Simulation summary

Compound	Space group	Case	Method	Remark	Result
α-cristobalite SiO2(101) with 4.9 single silanols per nm²	-	band of the free O-H stretch of hydrogen-bonded OH2 bonded to La (one mode per cell) at the reacting site after the step La-O-H* + Hf(NMe2)4 → La-O-Hf(NMe2)3* + HNMe2 (earlier: LaCp3 binds at O-H and loses Cp as CpH, then H2O replaces the grafted group's Cp with OH, releasing CpH (twice)), 1.6 nm² cell	r2SCAN+rVV10	other bonds also changed, which the equation doesn't show; the product may have lower forms	mean length of the bonds involved in the stretch 0.960 Å; Cartesian force constant of the bonded pair projected onto the bond axis 50.1 eV/Å²
F on O's site in amorphous In-Zn oxide (In:Zn = 1:5)	-	-	HSE06 (relaxed in HSE06)	a learned potential made the glass; not checked against measurements; some of its traps are shallow in r2SCAN, and may ionise in a larger cell	σ of ε(+1/-1) over sites 0.32 eV
a 5-layer stack of WSe2 in AbA BcB AbA CaC AcA stacking	-	sites lettered from the bottom, anions in capitals	optB86b-vdW	not checked against measurements; sensitive to the choice of valence shells	binding energy per pair of adjacent layers 24.98 meV/Å^2
(111) facet of CdF2	-	reaction Cd* + 2 F* + SiI4(g) → Cd vacancy + CdFI(g) + SiFI3(g) at a top Cd atom (originally bonded to 7 F), 1.50 nm² surface cell	HSE06-D3(BJ)//r2SCAN+rVV10	r2SCAN+rVV10 missed its lab check on which materials etch	overall reaction energy, normalized per atom removed 2.44 eV
the reaction HI* → H* + I* on Mo(110) precovered with 8.9 Cl per nm²	-	1.12 nm² cell	rev-vdW-DF2	not checked against measurements; the layer rearranges into a higher form than its reference, and a lower one may exist	reaction energy relative to isolated adsorbed species, without coadsorbate interactions -0.75 eV
wurtzite zinc oxide	#186	nickel interstitial (Ni_{i}), charge state +2, 2 unpaired electrons	DFT (PBEsol)	-	separation between the nickel atom and each of its 3 nearest oxygen atoms 2.04 Å; Ni–O stretching force constant for the 3 nearest O neighbors 4.1 eV/Å²; d(Ni–O) for the 4th–6th nearest O atoms 2.29 Å; bond-stretching force constant k between Ni and its 4th through 6th closest O atoms -0.2 eV/Å²; separation between the nickel atom and each of its 3 nearest zinc atoms 2.37 Å; Ni–Zn stretching force constant for the 3 nearest Zn neighbors 6.3 eV/Å²
amorphous indium-zinc oxide (2:1 In:Zn)	-	12 O atoms (those within 4 Å of the defect) at an O vacancy (charge 0; the missing O was bonded to 3 In and 1 Zn; nearest metals In at 1.7 Å, In at 2.2 Å, Zn at 2.3 Å, In at 2.7 Å and Zn at 3.4 Å)	r2SCAN meta-GGA	not checked against measurements; a learned potential made the glass; it may ionize in a larger cell	average defect-induced change in the initial-state O 1s binding energy of the same atoms 0.00 eV
wurtzite InN	P63mc	As on N's site, neutral	PBEsol (partly with r2SCAN force constants) + T-matrix	not checked against measurements; the host's gap nearly or wholly closes in this functional	lowest resonant phonon-scattering frequency, sharp or broad, from the scattering phase shifts 1.9 THz
RhCl(CO)$_{2}$* → RhCl(CO)* + CO* on Rh(211) precovered with 10.3 B atoms/nm²	-	lateral cell area: 1.07 nm²	harmonic transition-state theory on rev-vdW-DF2	this method missed its lab check on clean surfaces' barriers; may be too fast, as any rise to the separated fragments isn't counted	log10 of the reactive sticking probability at 300 °C 0.0
tetragonal tin monoxide	-	vacancy–nitrogen complex (Va_{O}–N_{O}), charge -1, atom: O with 4 Sn at 2.17 to 2.32 Å and 1 N at 2.78 Å, 2.8 Å from the defect	r2SCAN meta-GGA	-	ground-state Bader charge of O -1.32 e; defect-induced change in the Bader charge on oxygen 0.00 e
amorphous HfOF2	-	ligand transfer F* + SiCl2(CH3)2 → Cl* + SiFCl(CH3)2, which hands Cl to a top Hf atom (originally bonded to 6 F), 1.39 nm² cell	ωB97M-V//r2SCAN+rVV10	not checked against measurements; one site of one small amorphous model	energy of adsorption before the reaction step (negative if bound) -0.90 eV; E_rxn, isolated reactants to isolated products -0.20 eV; energy of the adsorbed product state with respect to the separated reactants -0.79 eV; energy of the desorbed gaseous product relative to its adsorbed state 0.58 eV
AlIr	#221	iron replacing aluminum (Fe_{Al})	PBEsol on r2SCAN geometries	not checked against measurements	Fe impurity formation energy, referenced to bulk Fe and bulk Al 1.90 eV